{"compound": "Al3GaIn2S3Se3", "space_group": "P31m, no. 157", "method": "r²SCAN+D3(BJ)", "formation energy [eV per atom]": -0.82}